{"compound": "Gd1 Mg3", "space_group": "Fm3̄m", "method": "MS0", "remark": "not the ground state", "density of states within about 0.4 eV of the Fermi level [states/eV per atom]": 0.464, "spin polarisation near the Fermi level [%]": 5.72, "largest spin moment on one atom [μB]": 7.053}
{"compound": "Nb1 Se1 Te1", "space_group": "Cm", "method": "r2SCAN+D3(BJ)", "volume [Å³ per atom]": 24.8}